First-principles data

SrPbHfTiO6 (I-4, no. 82)
functional: HSEsol
remark: doubtful: it includes the strain energy of another functional's geometry
excess enthalpy over a mechanical mixture of I4/m Sr2HfTiO6 and I4/m Pb2HfTiO6: -0.796 meV per atom